First-principles data

r²SCAN on r²SCAN+rVV10 geometries predicts that a Cl atom (bonded to 3 Cu of the surface; one of 2 alike) of reacted CCl4 (split into CCl2 (on Cu) and 2 × Cl (on Cu)) on adsorbate-free Cu (111) facet (coverage 1.14 per nm²) (remark: other products may be lower) has a ground-state partial charge on Cl from Bader analysis of -0.54 e, a final-state Bader charge of Cl, including the core-hole charge of -0.02 e and a screening electrons gained by the adsorbate with the core hole (Bader count, which overstates charge transfer) of 0.60.
r²SCAN on r²SCAN+rVV10 geometries predicts that a Cl atom (bonded to Si; accepting an H bond from O; one of 3 alike) of intact adsorbed SiCl4 on non-crystalline InGaZnO4 carrying 6.9 OH per nm² of surface (coverage 0.86 per nm²) (remark: one small patch, and a learned potential made the glass; the surface is metastable, as it has a lower form; at best metastable, as a reacted form is lower) has a ground-state partial charge on Cl from Bader analysis of -0.75 e, a final-state Bader charge of Cl, including the core-hole charge of 0.01 e, a screening electrons gained by the adsorbate with the core hole (Bader count, which overstates charge transfer) of 0.16 and a max–min spread in initial-state Cl 2p3/2 chemical shifts among like atoms of 0.20 eV.